Compound  Space group  Theory  Magnetization M [μB/atom]
Cs3PdSb  Cmcm  DFT (r2SCAN)  0.0